{"compound": "monoclinic TaNbO5", "space_group": "Pm, No. 6", "system": "+1.6% biaxial strain in the (001) plane", "method": "DFT (r2SCAN)", "d_max from Ta to its first coordination shell [Å]": 2.151, "strain perpendicular to the (001) plane [%]": -1.004}
{"compound": "tetragonal HfGeO4", "space_group": "I-4m2, No. 119", "system": "on the lattice of TiGeO4", "method": "DFT (r2SCAN)", "second-order elastic constant C33 [GPa]": 334.7, "second-order elastic constant C44 [GPa]": 9.96, "Poisson's ratio (Voigt–Reuss–Hill average)": 0.436}
{"compound": "rhombohedral CdIrF6", "space_group": "R-3, No. 148", "method": "SevenNet-0 (machine-learned potential)", "lowest optical-branch frequency at the BZ center (negative for an imaginary mode) [cm^-1]": 98.14}
{"compound": "PtNiGeSi", "space_group": "Pm", "method": "DFT-PBEsol", "ΔHf [eV/atom]": -0.55}
{"compound": "hexagonal BaPtO3", "space_group": "P63/mmc, No. 194", "method": "hybrid DFT (HSE06)", "remark": "doubtful", "hole effective mass (harmonic mean over directions) [m₀]": 1.981}
{"compound": "cubic VSi", "space_group": "P213, No. 198", "method": "BEEF-vdW", "electronic density of states near the Fermi level (within about 0.2 eV) [states/eV per atom]": 0.514}
{"compound": "trigonal Zr2Ni4ZnAl", "space_group": "P-3m1, No. 164", "method": "optB88-vdW", "calculated E_gap [eV]": 0.00}
{"compound": "Cd2In3MnS8", "space_group": "R-3m", "system": "on the lattice of Mg2In3MnS8", "method": "hybrid DFT (HSE06)", "magnetic moment per atom [μB per atom]": 0.29}
{"compound": "hexagonal SrNiO3", "space_group": "P63/mmc", "system": "at 3 GPa", "method": "GW (G₀W₀@HSE06)", "remark": "doubtful: the differences between the cells may be largely numerical noise or rounding", "calculated minimum direct energy gap [eV]": 3.962, "median optical transition energy E_med [eV]": 6.355}
{"compound": "rhombohedral Rh2RuAl4", "space_group": "R3m, No. 160", "system": "-1% biaxial strain in the (0001) plane", "method": "MVS", "remark": "doubtful: the average over energy may be far from the value at the Fermi level itself, and can even change the other way", "electronic density of states near the Fermi level (within about 0.2 eV) [states/eV per atom]": 0.542}
{"compound": "monoclinic K2InGaTe4", "space_group": "C2, No. 5", "method": "hybrid DFT (HSE06)", "average volume per atom [Å³/atom]": 39.0}
{"compound": "hexagonal Nb3Pt3Ge2Si", "space_group": "P-62m, No. 189", "method": "mBEEF", "remark": "doubtful: it includes the strain energy of another functional's geometry", "ΔHf [eV/atom]": -0.69}